Simulation summary

Within HSE06, In3Te4 (P-43m, cubic) is found to have a density of states within about 0.4 eV of the Fermi level of 0.469 states/eV per atom.
Within r²SCAN, LaAg2O4 (I41/a) is found to have a density of states within about 0.4 eV of the Fermi level of 0.459 states/eV per atom.